1. NH2NH adsorbed on Mo(321) precovered with 6.3 I per nm², 1.11 nm² cell: r2SCAN+rVV10//rev-vdW-DF2 (remark: the same calculation in rev-vdW-DF2 missed its lab check on clean surfaces) formation energy relative to NH3(g) and H2(g) 0.33 eV, adsorption energy difference from the bare surface (positive if weaker) 0.68 eV
2. Ir(CH3C(O)CHC(CH2)O)(acac)2 adsorbed on Ir(100), acac: acetylacetonate: rev-vdW-DF2 (remark: this method missed its lab check) formation energy referenced to solid Ir and gas-phase CH4, H2O and H2 13.15 eV
3. O_As near the Al2O3/As-terminated In0.5Ga0.5As(001) interface, 4.4 Å into the In0.5Ga0.5As from interface 1, the upper As-terminated (001) face of In0.5Ga0.5As against Al2O3, at a site bonded to 2 Ga + 2 In, Fermi level at the VBM of In0.5Ga0.5As, against O2 molecules and grey As: HSE06 hybrid DFT (remark: one site in one model; not checked against measurements) ΔEf, charge state +1 -0.68 eV, ΔEf, charge state 0 -0.01 eV
4. Cl_O in amorphous Ga-Zn oxide (Ga:Zn = 5:1), O position with first-shell Ga at 1.79, 1.88, 1.91 Å in the undefected host, EF at the CB minimum, (1/2)Cl2 and (1/2)O2 as energy references: r2SCAN meta-GGA (remark: a learned potential made the glass; not checked against measurements; one site in one model) ΔEf (charge +1) 3.05 eV
5. N_O in amorphous In-Ga oxide (In:Ga = 1:5), O position with first-shell Ga at 1.84, 1.91, 1.95 Å in the undefected host, EF at the CB minimum, (1/2)N2 and (1/2)O2 as energy references: DD-PBE0 (remark: a learned potential made the glass; not checked against measurements, and a related check on crystals missed; a single hole may be bound too weakly; one site in one model) ΔEf (charge 0) 4.50 eV
6. interstitial O near the interfaces of Hf0.5Zr0.5O2 on an interfacial SiO2 layer on Si(001), 0.6 Å into the Si from interface 1, the upper (001) face of Si against SiO2, bonded to 2 Si at charge 0, bonded to 2 Si at charge -2, Fermi level at the VBM of Si, against O2 molecules: HSE06 hybrid DFT (remark: one site in one model; the defect moves or rebonds away from this site; not converged with the cell's size; not checked against measurements) ΔEf, charge state 0 -4.43 eV
7. N on O's site near the interface of amorphous Al2O3 on amorphous InGa3Zn2O8, 5.2 Å into the amorphous Al2O3 from interface 1, at a site bonded to 4 Al, Fermi level at the VBM of amorphous InGa3Zn2O8, against N2 molecules and O2 molecules: HISS (remark: one site in one model; includes a wider rearrangement of the stack; not converged with the cell's size; not checked against measurements) ΔEf, charge state +5 -5.81 eV, ΔEf, charge state +4 -3.18 eV
8. Ga vacancy in the interface region of an Al2O3 overlayer on Ga-terminated GaAs(001), 9.0 Å into the GaAs from interface 2, the lower cation-terminated (001) face of GaAs against Al2O3, at a site bonded to 4 As, Fermi level at the VBM of GaAs, against α-Ga: HISS (remark: one site in one model; the defect moves or rebonds away from this site; not converged with the cell's size; a hybrid's energy for a metal is a doubtful reference; not checked against measurements) ΔEf, charge state +1 3.66 eV, ΔEf, charge state 0 4.84 eV
9. O interstitial in amorphous In-Zn-O (In:Zn = 2:1), mean over sites, Fermi level at the conduction band minimum, against ½O2: DD-PBE0 (remark: a learned potential made the glass; not checked against measurements, and a related check on crystals missed) ΔEf (charge -2) -1.03 eV
10. missing Si atom near the SiO2/4H-SiC(1-100) interface, 2.1 Å into the 4H-SiC from interface 2, at a site bonded to 4 C, Fermi level at the VBM of 4H-SiC, against Si: HISS (remark: one site in one model; the defect moves or rebonds away from this site; includes a wider rearrangement of the stack; not checked against measurements) ΔEf, charge state +2 2.36 eV, ΔEf, charge state +1 3.71 eV, ΔEf, charge state 0 6.66 eV
11. SiCl3 on δ-Ni2Si(100) in the b < a < c setting, Ni-terminated, precovered with SiCl (3.8 nm⁻²), cell cross-section 1.05 nm^2: RPBE//rev-vdW-DF2 (remark: the same calculation in rev-vdW-DF2 missed its lab check on clean surfaces) ΔEf (vs. HCl(g), SiH4(g), H2(g)) -2.53 eV, adsorption energy difference from the bare surface (positive if weaker) 0.27 eV
12. SiH3SiH2 adsorbed on a (10-15) ruthenium surface already carrying 1.8 acetylacetonate groups per square nanometer, 1.69 nm² cell, acac: acetylacetonate: r2SCAN+rVV10//rev-vdW-DF2 (remark: the same calculation in rev-vdW-DF2 missed its lab check on clean surfaces; an adsorbate has partly split; an adsorbed state may be short-lived) formation energy relative to SiH4(g) and H2(g) -4.92 eV